Calculations on CdMg₂S₂Se [Cmc2₁, orthorhombic] with DFT (PBEsol) yield a bulk elastic modulus of 55 GPa.
With PET-OMat-S (machine-learned potential), we obtain for SrCa5S2Se4 [C2/m] a bulk elastic modulus of 48 GPa.